Calculations on a defect pair of a nitrogen substitutional on oxygen and a nitrogen substitutional on oxygen in periclase (MgO) (charge -1, spin 1/2, about D2h symmetry, nucleus: Mg with 1 N at 2.09 Å and 5 O at 2.12 to 2.14 Å, 2.09 Å from the atom with the most spin, mean of 4 alike) with PBEsol on HSE06 geometries (remark: the isotropic part lacks core polarization) yield an A_iso(²⁵Mg) of 2.07 MHz and a ²⁵Mg axial hyperfine parameter b (A∥ = a + 2b) of -0.12 MHz.
With DD-PBE0 on HSE06 geometries, we obtain for the magnesium–vacancy pair in C (space group No. 227) (charge +1, spin 3/2, about C2h symmetry, nucleus: Mg with 6 C at 2.09 to 2.10 Å, part of the defect, 2.1 Å from the atom with the most spin) (remark: a state with opposed spins is lower; the ground state is unsure; the isotropic part lacks core polarization) an A_iso(²⁵Mg) of 8.50 MHz and a ²⁵Mg axial hyperfine parameter b (A∥ = a + 2b) of 1.77 MHz.
With r2SCAN on HSE06 geometries, we obtain for a defect pair of a magnesium substitutional on gallium and a magnesium substitutional on gallium in beta-Ga2O3 (space group No. 12) (charge +1, spin 3/2, on the Ga site with 6 O at a mean 2.00 Å and the Ga site with 6 O at a mean 2.00 Å, about C1 symmetry, nucleus: Mg with 6 O at 2.01 to 2.15 Å, part of the defect, 3.58 Å from the atom with the most spin) (remark: the isotropic part lacks core polarization) an A_iso(²⁵Mg) of 0.63 MHz and a ²⁵Mg axial hyperfine parameter b (A∥ = a + 2b) of -0.04 MHz.
With DFT-HSE06, we obtain for a defect pair of a boron substitutional on silicon and a magnesium substitutional on silicon in 4H-SiC (4H polytype, charge -1, spin 1, on the quasi-cubic site of Si and the quasi-cubic site of Si, about C1 symmetry, nucleus: Mg with 4 C at 2.08 to 2.16 Å, part of the defect, 2.16 Å from the atom with the most spin) (remark: the ground state is unsure; the isotropic part lacks core polarization) an A_iso(²⁵Mg) of 2.80 MHz and a ²⁵Mg axial hyperfine parameter b (A∥ = a + 2b) of 1.77 MHz.
With DD-PBE0 on HSE06 geometries, we obtain for a defect pair of a magnesium substitutional on hafnium and a tantalum substitutional on hafnium in polar orthorhombic HfO2 (space group No. 29) (charge 0, spin 1/2, about C1 symmetry, nucleus: Mg with 7 O at 2.10 to 2.44 Å, part of the defect, 2.1 Å from the atom with the most spin) (remark: this charge is never the stable one; the electron may be partly the host's own; the isotropic part lacks core polarization) an A_iso(²⁵Mg) of 2.71 MHz and a ²⁵Mg axial hyperfine parameter b (A∥ = a + 2b) of -0.24 MHz.
Calculations on a defect pair of a magnesium substitutional on aluminum and a zirconium substitutional on aluminum in w-AlN (charge +1, spin 1/2, about Cs symmetry, nucleus: Mg with 4 N at 1.99 to 2.18 Å, part of the defect, 2.18 Å from the atom with the most spin) with DD-PBE0 on HSE06 geometries (remark: the isotropic part lacks core polarization) yield an A_iso(²⁵Mg) of 7.58 MHz and a ²⁵Mg axial hyperfine parameter b (A∥ = a + 2b) of -2.19 MHz.